Simulation summary

| Crystal | Space group | Method | Remark | Enthalpy of formation [eV per atom] | expt. |
|---|---|---|---|---|---|
| Al3As4In2P | Imm2, #44 | PET-OMAD-S+D3(BJ) (machine-learned potential) | - | -0.27 | - |
| ordered W0.5Mo0.5 | Amm2, #38 | MACE-MPA-0 (machine-learned potential) | - | 0.00 | - |
| CdGe2O12Si2Zn3 | P1, #1 | PBEsol | - | -1.79 | - |
| AlGa2InO6 | R3, #146 | PBE | - | -2.02 | - |
| Mg2S3Sn | P-3m1, #164 | r²SCAN+D3(BJ) | - | -1.28 | - |
| CoFeInZr2 | Cmmm, #65 | PBEsol | - | -0.31 | - |
| GaIn2N6Sc3 | P3m1, #156 | r2SCAN | doubtful: it includes the strain energy of another functional's geometry | -1.07 | - |
| BiSb5Te9 | Cm, #8 | PET-OMat-S+D3(BJ) (machine-learned potential) | - | -0.14 | - |
| Al8Co4Ni2PtRh | I4/mmm, #139 | LAK | doubtful: it includes the strain energy of another functional's geometry | -0.66 | - |
| Al3As3InSb | Cm, #8 | PBEsol | - | -0.28 | - |
| cubic OSZr | - | PBEsol | - | -2.61 | - |
| Ag2Au3Pt5 | P1, #1 | PBEsol | - | 0.04 | - |
| SnGeO4 | P2 | optB88-vdW | doubtful: it includes the strain energy of another functional's geometry | -1.39 | - |
| Se8Sn2TiZr | P2/m, #10 | SevenNet-l3i5 (machine-learned potential) | doubtful: it includes the strain energy of another functional's geometry | -0.75 | - |
| BNa3Se3 | C2/c, #15 | LDA | - | -0.77 | - |
| NbSi2Ti | Immm, #71 | PBEsol | - | -0.54 | - |
| Pt5Rh3 | I4/mmm | PBEsol | - | -0.01 | - |
| AsNbO4 | Pna21, #33 | PBEsol | - | -2.12 | - |
| AlGa3N2P2 | P3m1, #156 | MACE-MPA-0 (machine-learned potential) | - | -0.44 | - |
| ordered Ga0.8Al0.2P | Imm2, #44 | PBE | - | -0.47 | - |
| 1T-HfS2 | P-3m1 | optB86b-vdW | doubtful: it includes the strain energy of another functional's geometry | -1.75 | - |
| rutile HfO2 | P42/mnm, #136 | WC | doubtful: it includes the strain energy of another functional's geometry | -3.51 | HfO2 (phase not stated): formation enthalpy = -266 kcal/mol (298 K) |
| Al4GeO8 | C2/m, #12 | r2SCAN | - | -3.02 | - |
| 3R-S2W | - | r²SCAN+rVV10 | doubtful: it includes the strain energy of another functional's geometry | -0.97 | S2W (C7, P63/mmc): formation enthalpy = -259.4 kJ/mol, or -0.8962 eV/atom (298.15 K) |
| Al3CuGd | I4mm, #107 | PBEsol | - | -0.46 | - |
| Fe2MnNi | P4/mmm, #123 | PBE | doubtful: it includes the strain energy of another functional's geometry | 0.08 | - |
| ZrTi3N4 | Cmmm | PBEsol | doubtful: it includes the strain energy of another functional's geometry | -1.90 | - |
| zinc-blende OZn | - | PBE | - | -1.43 | OZn (zincite, P63mc): formation enthalpy = -348.3 kJ/mol (298 K) |
| marcasite-type CrSb2 | - | PBEsol | not the ground state; doubtful: it relaxed to a cell whose proportions differ from the given one's by over 8% | 0.11 | - |
| Al5As4In3P4 | P1, #1 | SCAN | doubtful: it includes the strain energy of another functional's geometry | -0.54 | - |
| COZr2 | P4/mmm, #123 | PBE | doubtful: it includes the strain energy of another functional's geometry | -1.73 | - |
| BrCl2Cs2I3Sn | Cm, #8 | PBE | - | -1.27 | - |